Simulation summary

magnesium heptaboride (space group Cmmm) by r2SCAN+rVV10 => G 142 GPa, Young's modulus (Y) 337 GPa
NiGeSb2 (space group P2_1/c) by r²SCAN => G 52 GPa, Young's modulus (Y) 131 GPa
CsHf12RhZn3Bi4 (space group Amm2) by r2SCAN+rVV10 => G 29 GPa, Young's modulus (Y) 75 GPa
CsLaTe2 (space group Cmcm) by r2SCAN+rVV10 => G 14 GPa, Young's modulus (Y) 37 GPa
Hf8C2O (space group C2/m) by r²SCAN => G 86 GPa, Young's modulus (Y) 217 GPa
Be2B2PN5 (space group C2) by r²SCAN => G 258 GPa, Young's modulus (Y) 598 GPa
Ni3SiP12 (space group R-3) by r²SCAN => G 84 GPa, Young's modulus (Y) 203 GPa
Na3Ge3TaSi2O14 (space group P1) by r²SCAN => G 44 GPa, Young's modulus (Y) 112 GPa
PbTiO4 (space group P2_1/c) by r2SCAN+rVV10 => G 49 GPa, Young's modulus (Y) 133 GPa
Ti2TaO2N (space group P3_121) by r²SCAN => G 160 GPa, Young's modulus (Y) 396 GPa
Li3Ga3As4O12 (space group P2_12_12) by r²SCAN => G 20 GPa, Young's modulus (Y) 53 GPa
CaRh4As2 (space group P4_2/mnm) by r²SCAN => G 61 GPa, Young's modulus (Y) 163 GPa
Sr2HgGa (space group Fm-3m) by r²SCAN => G 20 GPa, Young's modulus (Y) 50 GPa
Ca2IrPd7Al2 (space group Pmmm) by r²SCAN => G 49 GPa, Young's modulus (Y) 130 GPa
Mg3In2Si3O12 (space group Pnma) by r²SCAN => G 66 GPa, Young's modulus (Y) 166 GPa
KNb4O4N (space group P4/mmm) by r²SCAN => G 95 GPa, Young's modulus (Y) 224 GPa
Th3ZrO8 (space group Pm-3m) by r²SCAN => G 87 GPa, Young's modulus (Y) 230 GPa
RbCu3Ni4(P2O6F)(P2O7)3 (space group P1) by r2SCAN+U => G 43 GPa, Young's modulus (Y) 111 GPa
TlMg7RhSn15O40 (space group Pm) by r²SCAN => G 62 GPa, Young's modulus (Y) 165 GPa
Nd3YSe6 (space group R3) by r²SCAN => G 19 GPa, Young's modulus (Y) 52 GPa
GdTiSiO5 (space group P-1) by r2SCAN+U => G 72 GPa, Young's modulus (Y) 185 GPa
SrSn2As2 (space group R-3m) by r2SCAN+rVV10 => G 35 GPa, Young's modulus (Y) 85 GPa
Zn2Ga2S5 (space group P2_1) by r²SCAN => G 30 GPa, Young's modulus (Y) 75 GPa
NdYB2N4 (space group C2) by r²SCAN => G 74 GPa, Young's modulus (Y) 193 GPa